Calculations on subsurface C_i in ZrSi2(021) (Si termination) (cell axes with c < a < b, C density 1.6 nm⁻², best site from 0 to 2.58 Å into the slab) with BEEF-vdW on rescaled rev-vdW-DF2 geometries (remark: the same calculation in rev-vdW-DF2 missed its lab check on pure metals; a host atom moved far off its site) yield an absorption energy E_abs (C from gaseous CH4 minus 2 H2, negative values exothermic) of 2.19 eV and an energy with respect to surface-adsorbed C of 0.66 eV.